Simulation summary

| compound | space group | theory | result |
|---|---|---|---|
| orthorhombic Ca₅In₂As₆ | No. 55 | HSE | computed energy gap 0.93 eV |
| trigonal CrPaZrO₆ | No. 163 | r2SCAN+U shifted to the HSE06 gap | threshold energy for direct absorption of 1 per micrometer 3.92 eV; computed E_onset − Eg 0.39 eV; threshold energy for direct absorption of 10 per micrometer 4.73 eV; absorption coefficient at 589 nm from direct transitions 0.00 per μm; maximum theoretical PV efficiency for a 0.5-micrometer-thick absorber (direct absorption only) 0.2 % |
| cubic TiWMn₂ | No. 225 | r²SCAN | electron occupation of the 3d subshell per titanium atom 2.9; centre of gravity of the occupied Ti 3d states with respect to the Fermi energy -2.41 eV; electron occupation of the 5d subshell per tungsten atom 5.0; centre of gravity of the occupied W 5d states with respect to the Fermi energy -3.18 eV; electron occupation of the 3d subshell per manganese atom 6.0; centre of gravity of the occupied Mn 3d states with respect to the Fermi energy -2.05 eV |
| rhombohedral Pt₂CuSn₄ | No. 166 | r²SCAN | interband ε2 at 3 eV 13; interband ε2 at 5 eV 7.3 |
| Au6ZnSn | C2/m | r²SCAN | D(EF) with spin-orbit interaction 0.38 per eV per atom |
| triclinic C₉H₁₄Cl₄ | No. 2 | r2SCAN with spin–orbit coupling | valence-band spin splitting 0.00 meV; valence-band spin-splitting strength αv 0.00 eV Å; spin-splitting energy ΔE (CB) 0.00 meV; spin-splitting parameter α of the conduction band 0.00 eV Å |
| tetragonal Hf₂AuGa₂ | No. 127 | r²SCAN | magnitude of the Ga quadrupole coupling constant 25.3 MHz; highest nuclear quadrupole resonance frequency of gallium 12.7 MHz |
| orthorhombic Sr₄Pd₃Pt | No. 25 | r²SCAN | bulk elastic modulus 46 GPa |